Computed values

Zr5Si in R32 | rMS-RPBEl | theoretical E_gap: 0.00 eV
NaH3N3C3O3Cl in R3m, -2.25% biaxial strain in the (0001) plane, other dimensions held | G0W0+BSE | binding energy Eb of the lowest-energy direct exciton: 3.623 eV | refractive index at 589 nm including excitonic effects: 1.570
Sc2AlF9 in P-3m1, -1.6% biaxial strain in the (0001) plane | LDA | theoretical E_gap: 6.60 eV
BaAu2SnS2Se2 in C2 | PBEsol | atomic volume: 26.7 Å³ per atom
InAlN2 in Pmc2_1, -2.4% (010) biaxial strain, out-of-plane dimension fixed | r2SCAN-L | strain-induced change in total energy: 19.46 meV atom⁻¹ | average in-plane stress (tensile positive): -10.28 GPa
BaMgAu2Sn in F222 | HSE06 | theoretical E_gap: 0.00 eV
SnGe4Si in Imm2, P = 4.5 GPa | HSE12s | theoretical Eg (direct): 0.692 eV
SrNi2Cu3 in P6/mmm, same cell size and shape as SrNi2Zn3 | LDA | mean density of states in a window of roughly ±0.2 eV centred on EF: 0.716 states/eV per atom | largest local magnetic moment (spin contribution): 0.000 μ_B
CaAuAs in P-6m2 | r2SCAN (remark: without LO-TO splitting) | maximum zone-center phonon frequency (no LO-TO splitting): 184 cm⁻¹
LiVS3 in Cm | optB88-vdW | atomic volume: 21.8 Å³ per atom
Ti2TaVC4 in P2/m | HSE06 (remark: doubtful: it includes the strain energy of another functional's geometry) | E_f: -0.85 eV atom⁻¹
Ca5SSe4 in Immm | HSE06 (remark: doubtful) | conduction-band effective mass: 0.38 m_e
ZnIn3SbTe4 in P1 | PBEsol | frequency of the lowest Γ-point optical mode (negative values denote imaginary frequencies): 49.36 cm⁻¹
K2AgIrCl6 in P-3m1, under uniaxial strain of +0.5% in the [1-100] direction | Hartree-Fock (remark: without LO-TO splitting) | maximum zone-center phonon frequency (no LO-TO splitting): 316 cm⁻¹
Ca4AsSe2Cl in I4/mmm | mTASK (remark: doubtful) | conduction-band effective mass: 0.44 m_e
Y3NO3 in R-3m | PBEsol | long-wavelength index of refraction (isotropic average): 2.248 | extraordinary minus ordinary refractive index: 0.087